Simulation summary

dielectric-dependent r2SCAN hybrid on r2SCAN geometries gives the 90° 1/3⟨1-100⟩ partial dislocation on the basal plane in ZnO (P63mc) (Burgers vector 1/3⟨1-100⟩, line along ⟨11-20⟩, glide plane (0001), core structure: glide set, unreconstructed, dipole array with cores 15 Å apart) (remark: the same calculation in HSE06 missed its lab check; the cell has little or no gap, so it may not be converged; an electronic state is unsure) a topmost filled level over both cores, measured from the top of the bulk valence band, at a bulk gap of 3.36 eV of 1.84 eV and a lowest empty electronic level of the two cores, referenced to the bulk Ev (Eg,bulk = 3.36 eV) of 2.44 eV.
LAK on r2SCAN geometries predicts that the 90° Shockley partial in InAs (F-43m) (Burgers vector 1/6⟨112⟩, line along ⟨110⟩, glide plane (111), core structure: glide set, with the single-period reconstruction, dipole array with cores 21 Å apart) (remark: the same calculation in HSE06 missed its lab check; a filled level lies in the conduction band, which a lone core would probably empty) has a topmost filled level over both cores, measured from the top of the bulk valence band, at a bulk gap of 0.26 eV of 0.40 eV and a lowest empty electronic level of the two cores, referenced to the bulk Ev (Eg,bulk = 0.26 eV) of 0.55 eV.